First-principles data

RPBE//rev-vdW-DF2 gives the reaction AlH2(dmap)* → AlH(dmap)* + H* on Al-terminated θ-CuAl2(001) (dmap: 1-dimethylamino-2-propoxide) (remark: this method puts whole depositions too far uphill) a reaction energy (each species adsorbed separately) of 0.27 eV.
HISS gives a defect pair of interstitial oxygen and interstitial hydrogen (O_{i}–H_{i}) in β-Si3N4 (overall spin moment 0 μB when the defect charge is +1, 1 μB when it is 0) (remark: a lower electronic state was found; one charge is never the lowest (negative U); such values missed their lab check) a vertical emission energy if radiative (electron capture at charge +1) of 0.53 eV and a vertical photoionization energy (hole release from charge +1) of 6.09 eV.